Calculated properties

hybrid DFT (HSE06) predicts that YZn6Sb (space group P4/mmm) has an electronic density of states near the Fermi level (within about 0.2 eV) of 0.379 states/eV per atom.